{"formula": "bare wurtzite ZnO(10-10)", "case": "reaction SiH2Cl2 → SiH2Cl* + Cl* (dissociative adsorption), cell area 1.34 nm²", "xc": "r²SCAN+rVV10", "remark": "the path is probably at a poor site; charges from the smooth valence density", "combined Bader charge of the gas-phase-derived atoms in the adsorbed product state [e]": 0.23}
{"formula": "(110) face of In0.5Ga0.5As with no preadsorbed species", "case": "etch step HBr(g) → Br (on 1 In) + H (on 1 As) (HBr splitting its H-Br bond, starting over In and As), cell area 1.46 nm²", "xc": "r²SCAN+rVV10", "remark": "the alloy is an ordered stand-in; charges from the smooth valence density", "total QTAIM charge of the gas-derived atoms with the reaction products adsorbed [e]": -0.76}